Simulation summary

crystal  space group  system  method  remark  result
wurtzite gallium(III) nitride  -  Li substitutional on Ga neighboring a B substitutional on Ga, net spin 1 μB at charge +1 and 0 μB at charge 0, in a metastable form at charge +1  r2SCAN  the same atoms are lower as another defect; the spin is unsure; one charge would lose its carrier to a band; from an extrapolated curve; such values missed their lab check  relaxation energy (charge +1, from the geometry of charge 0) 0.21 eV; Huang Rhys factor (charge +1, from the geometry of charge 0) 3.9
amorphous In-Ga-Zn oxide (In:Ga:Zn = 2:1:1)  -  Zn atom (with a share of the trapped electrons; neighbours O at 1.88, 2.04 and 2.27 Å; nearest metal In at 2.80 Å; 1.6 Å from the defect) at an O vacancy with one H 2.6 Å away (charge -1; as H on metal; the missing O was bonded to 2 In and 2 Zn; the metals nearest to the vacant site are Zn at 1.6 Å, In at 1.9 Å, In at 2.1 Å, Zn at 2.5 Å and Zn at 3.5 Å)  r2SCAN  such values missed their lab check; a learned potential made the glass; metals trap two of the electrons, and in HSE06 such forms are almost never as stable as charge +1; the sign means little, as η is near 1  quadrupole coupling C_Q of ⁶⁷Zn 25.9 MHz; field-gradient asymmetry η 0.95
ferroelectric orthorhombic hafnium dioxide  -  Zr substitutional on Hf neighboring an Y substitutional on Hf, charge 0, spin 1/2, about C1 symmetry, nucleus: Zr with 7 O at 2.04 to 2.25 Å, part of the defect, 4.38 Å from the atom with the most spin  DD-PBE0 on HSE06 geometries  the electron may be partly the host's own; the isotropic part lacks core polarization  axial ⁹¹Zr hyperfine coupling b (A∥ = a + 2b) -0.14 MHz
the gas-phase oxygen transfer Rh(C2H4)2(acac) + N2O → RhO(C2H4)2(acac) + N2  -  acac: acetylacetonate  PW6B95-D3(BJ)//ωB97X-D3(BJ)  the same calculation in ωB97M-V missed its lab check on activation energies; spin-contaminated; a far lower saddle may exist  activation enthalpy at 298 K (from separated reactants, singlet path) 177.2 kJ/mol
MgO  Fm-3m  Sc on Mg's site next to Sc on Mg's site, charge +1, spin 1/2, about D2h symmetry, nucleus: O with 4 Mg at 2.06 to 2.16 Å and 2 Sc at 2.15 to 2.16 Å, 2.15 Å from the atom with the most spin, mean of 2 alike  DD-PBE0 on HSE06 geometries  the sign means little, as η is near 1  quadrupole coupling eQVzz/h of ¹⁷O -0.99 MHz
tellurobismuthite (bismuth(III) telluride)  -  Au in an interstitial position, in the growth that favours it most, with chemical potentials relative to the elements of 0 eV for Au  r2SCAN+rVV10 with HSE06 band edges  a lower state may be missing; not checked against measurements  formation energy with Fermi level at valence band top (charge +1) 0.38 eV; formation energy with Fermi level at valence band top (charge -1) 2.01 eV; formation energy with Fermi level in mid gap 0.80 eV
MoOCl$_3$* → MoOCl$_2$* + Cl* on the Si-terminated Mo$_5$Si$_3$(110) surface  -  -  RPBE//rev-vdW-DF2  a bond is so stretched that an adsorbate may be little more than its pieces; the barrier may be too low, as DFT didn't follow the whole path  activation barrier from the adsorbed reactant 0.16 eV
tungsten diffusion along the (001) Σ5 twist boundary in fcc Rh  -  -  PBEsol  the same calculation in r2SCAN missed its lab check  segregation energy from its most stable site in bulk Rh (negative if bound) -0.18 eV
Mo  Im-3m  kink in the step along [-111] on the (211) surface, unreconstructed, from the vicinal (15 7 10) surface with kinks 8.1 Å apart and terraces 11.6 Å wide, for the Mo atom with 9 neighbours within 3.25 Å  PBEsol  -  outward displacement from the bulk site (normal to the vicinal surface) -0.13 Å; mean change in its bond lengths from the bulk -2.0 %; centre of its occupied d states (relative to the Fermi level) -2.33 eV
Fd-3m Si_(1−x)Ti_x with x = 0.781% (3.9×10²⁰ substitutional Ti atoms per cm³)  -  periodic array of neutral dopants, at the undoped r2SCAN lattice, no spin-orbit coupling  LAK on r2SCAN geometries  not checked against measurements  shift of the valence band edge on doping (aligned at the host's cores) -0.043 eV; spectral weight kept by the valence band edge 95 %; share of the valence band edge on Ti 6.2 %; shift of the conduction band edge on doping (aligned at the host's cores) -0.114 eV; spectral weight kept by the conduction band edge 52 %; share of the conduction band edge on Ti 55 %
Ruddlesden-Popper Sr5Ti4O13 with 2 La for Sr and 2 Sc for Ti in 2 formula units  -  lowest arrangement found, stress-free, space group P-1, the ideal Ruddlesden-Popper cell's axes a ≤ b, single domain at 0 K and fixed strain  r2SCAN+rVV10 with PBEsol's Born charges and ε∞  this method missed its lab check  mean static permittivity 88.3; static permittivity along a 130; static permittivity along b 104; static permittivity along c 30.7
tantalum hemicarbide (Ta$_2$C)  P$\bar{3}$m1  vacancy-mediated migration of Zn, on Ta's site, paired with a vacancy of Ta, rich limits set by the pure elements or spontaneous vacancies, ignoring other compounds  RPBE on r2SCAN geometries  the same calculation in r2SCAN missed its lab check; diffusion in real samples may be far faster  activation energy of diffusion with equilibrium vacancies (Ta-rich) 7.85 eV; activation energy of diffusion with equilibrium vacancies (C-rich) 6.86 eV